DFT results

NH3 adspecies on the Si termination of C54 TiSi2(111) | detailed balance with unit sticking on optB88-vdW//rev-vdW-DF2 (remark: the same calculation in rev-vdW-DF2 missed its lab check on binding energies) | log10 k_des (s⁻¹) at 200 °C 9.6 | log10 k_des (s⁻¹) at 300 °C 10.7 | log10 k_des (s⁻¹) at 400 °C 11.4
MoOF* on Mo(111) | detailed balance with unit sticking on RPBE//rev-vdW-DF2 (remark: the same calculation in rev-vdW-DF2 missed its lab check on binding energies) | log10 k_des (s⁻¹) at 200 °C -36.7 | log10 k_des (s⁻¹) at 300 °C -27.1 | log10 k_des (s⁻¹) at 400 °C -20.3
Al(N(CH3)2)2Cl adsorbed on Al-terminated Al3Ta(110) | detailed balance with unit sticking on RPBE//rev-vdW-DF2 (remark: the same calculation in rev-vdW-DF2 missed its lab check on binding energies) | log10 k_des (s⁻¹) at 200 °C 4.2 | log10 k_des (s⁻¹) at 300 °C 6.9 | log10 k_des (s⁻¹) at 400 °C 8.8
HN(CH3)2* on Ru(0001) | detailed balance with unit sticking on rev-vdW-DF2 (remark: this method missed its lab check on binding energies) | log10 k_des (s⁻¹) at 200 °C 2.8 | log10 k_des (s⁻¹) at 300 °C 5.2 | log10 k_des (s⁻¹) at 400 °C 6.9
Cl adatom on the Si-terminated (111) surface of CoSi2 | detailed balance with unit sticking on rev-vdW-DF2 (remark: this method missed its lab check on binding energies) | log10 k_des (s⁻¹) at 200 °C -19.5 | log10 k_des (s⁻¹) at 300 °C -13.6 | log10 k_des (s⁻¹) at 400 °C -9.5
AlHCl2* on Ir(111) | detailed balance with unit sticking on optB88-vdW//rev-vdW-DF2 (remark: the same calculation in rev-vdW-DF2 missed its lab check on binding energies; a bond is so stretched that an adsorbate may be little more than its pieces) | log10 k_des (s⁻¹) at 200 °C -14.1 | log10 k_des (s⁻¹) at 300 °C -8.7 | log10 k_des (s⁻¹) at 400 °C -5.0
HCHO adsorption on Ru/Si-terminated CsCl-type RuSi(110) | detailed balance with unit sticking on rev-vdW-DF2 (remark: this method missed its lab check on binding energies) | log10 k_des (s⁻¹) at 200 °C 7.8 | log10 k_des (s⁻¹) at 300 °C 9.4 | log10 k_des (s⁻¹) at 400 °C 10.5
ZrCl4 adsorbed on Si-terminated ZrSi2(021) (axes c < a < b) | detailed balance with unit sticking on rev-vdW-DF2 (remark: this method missed its lab check on binding energies) | log10 k_des (s⁻¹) at 200 °C 0.9 | log10 k_des (s⁻¹) at 300 °C 3.8 | log10 k_des (s⁻¹) at 400 °C 5.8
PF3 on Si-terminated MnP-type RhSi(011), axes b < a < c | detailed balance with unit sticking on rev-vdW-DF2 (remark: this method missed its lab check on binding energies) | log10 k_des (s⁻¹) at 200 °C 4.9 | log10 k_des (s⁻¹) at 300 °C 6.9 | log10 k_des (s⁻¹) at 400 °C 8.2
MoOCl on β-Mo2N(001) with both Mo and N atoms in the terminating layer | detailed balance with unit sticking on r2SCAN+rVV10//rev-vdW-DF2 (remark: the same calculation in rev-vdW-DF2 missed its lab check on binding energies) | log10 k_des (s⁻¹) at 200 °C -43.3 | log10 k_des (s⁻¹) at 300 °C -32.5 | log10 k_des (s⁻¹) at 400 °C -24.9
SiH3F adsorbed on the (110) facet of Mo5Si3 with Si as the terminating layer | detailed balance with unit sticking on rev-vdW-DF2 (remark: this method missed its lab check on binding energies) | log10 k_des (s⁻¹) at 200 °C 3.5 | log10 k_des (s⁻¹) at 300 °C 5.8 | log10 k_des (s⁻¹) at 400 °C 7.3
Cu(Me-amd) adsorbed on Al-terminated θ-CuAl2(001), Me-amd: N,N'-dimethylacetamidinate | detailed balance with unit sticking on r2SCAN+rVV10//rev-vdW-DF2 (remark: the same calculation in rev-vdW-DF2 missed its lab check on binding energies; some starts fell apart, so it may be short-lived) | log10 k_des (s⁻¹) at 200 °C -30.7 | log10 k_des (s⁻¹) at 300 °C -22.0 | log10 k_des (s⁻¹) at 400 °C -15.9
F atom adsorbed on the Co/Si-terminated (100) surface of CoSi | detailed balance with unit sticking on RPBE//rev-vdW-DF2 (remark: the same calculation in rev-vdW-DF2 missed its lab check on binding energies) | log10 k_des (s⁻¹) at 200 °C -34.0 | log10 k_des (s⁻¹) at 300 °C -25.5 | log10 k_des (s⁻¹) at 400 °C -19.6
SiBr2 adsorbed on the Si-terminated TiSi(210) surface (b < c < a) | detailed balance with unit sticking on r2SCAN+rVV10//rev-vdW-DF2 (remark: the same calculation in rev-vdW-DF2 missed its lab check on binding energies) | log10 k_des (s⁻¹) at 200 °C -12.3 | log10 k_des (s⁻¹) at 300 °C -7.3 | log10 k_des (s⁻¹) at 400 °C -3.7
HBr adsorbed on the (110) facet of Mo3Si with Si as the terminating layer | detailed balance with unit sticking on optB88-vdW//rev-vdW-DF2 (remark: the same calculation in rev-vdW-DF2 missed its lab check on binding energies; some starts fell apart, so it may be short-lived) | log10 k_des (s⁻¹) at 200 °C 11.1 | log10 k_des (s⁻¹) at 300 °C 11.6 | log10 k_des (s⁻¹) at 400 °C 12.0
AlH3* on Co(0001) | detailed balance with unit sticking on RPBE//rev-vdW-DF2 (remark: the same calculation in rev-vdW-DF2 missed its lab check on binding energies; some starts fell apart, so it may be short-lived) | log10 k_des (s⁻¹) at 200 °C -0.4 | log10 k_des (s⁻¹) at 300 °C 2.5 | log10 k_des (s⁻¹) at 400 °C 4.5
CH3CHNCH3 on the Sc/Si-terminated ScSi(010) surface (c < a < b setting) | detailed balance with unit sticking on RPBE//rev-vdW-DF2 (remark: the same calculation in rev-vdW-DF2 missed its lab check on binding energies; the program warned about an electronic state) | log10 k_des (s⁻¹) at 200 °C 10.2 | log10 k_des (s⁻¹) at 300 °C 11.5 | log10 k_des (s⁻¹) at 400 °C 12.3
Al(CH3CH(CH2)CH3)2Br adsorbed on Al-terminated Al3Ti(110) | detailed balance with unit sticking on optB88-vdW//rev-vdW-DF2 (remark: the same calculation in rev-vdW-DF2 missed its lab check on binding energies; some starts fell apart, so it may be short-lived) | log10 k_des (s⁻¹) at 200 °C 4.3 | log10 k_des (s⁻¹) at 300 °C 6.8 | log10 k_des (s⁻¹) at 400 °C 8.6
CH3CH2OH* on Cu(111) | detailed balance with unit sticking on optB88-vdW//rev-vdW-DF2 (remark: the same calculation in rev-vdW-DF2 missed its lab check on binding energies) | log10 k_des (s⁻¹) at 200 °C 10.6 | log10 k_des (s⁻¹) at 300 °C 11.4 | log10 k_des (s⁻¹) at 400 °C 12.0
PH3/IrAl(110) with mixed Al/Ir termination | detailed balance with unit sticking on optB88-vdW//rev-vdW-DF2 (remark: the same calculation in rev-vdW-DF2 missed its lab check on binding energies) | log10 k_des (s⁻¹) at 200 °C -1.4 | log10 k_des (s⁻¹) at 300 °C 1.5 | log10 k_des (s⁻¹) at 400 °C 3.6
SiCl3F adsorbed on Si-terminated PtSi(011) (axes b < a < c) | detailed balance with unit sticking on rev-vdW-DF2 (remark: this method missed its lab check on binding energies) | log10 k_des (s⁻¹) at 200 °C 12.7 | log10 k_des (s⁻¹) at 300 °C 13.2 | log10 k_des (s⁻¹) at 400 °C 13.5
CH3OH adsorbed on Al/Ni-terminated NiAl(110) | detailed balance with unit sticking on optB88-vdW//rev-vdW-DF2 (remark: the same calculation in rev-vdW-DF2 missed its lab check on binding energies) | log10 k_des (s⁻¹) at 200 °C 8.5 | log10 k_des (s⁻¹) at 300 °C 9.7 | log10 k_des (s⁻¹) at 400 °C 10.6
Al(CH2CHCH2)(C2H5)2/CoAl(110) with mixed Al/Co termination | detailed balance with unit sticking on rev-vdW-DF2 (remark: this method missed its lab check on binding energies; a bond is so stretched that an adsorbate may be little more than its pieces) | log10 k_des (s⁻¹) at 200 °C -11.6 | log10 k_des (s⁻¹) at 300 °C -6.4 | log10 k_des (s⁻¹) at 400 °C -2.8
F atom adsorbed on the Ni/Si-terminated (111) surface of NiSi | detailed balance with unit sticking on optB88-vdW//rev-vdW-DF2 (remark: the same calculation in rev-vdW-DF2 missed its lab check on binding energies) | log10 k_des (s⁻¹) at 200 °C -44.8 | log10 k_des (s⁻¹) at 300 °C -34.5 | log10 k_des (s⁻¹) at 400 °C -27.2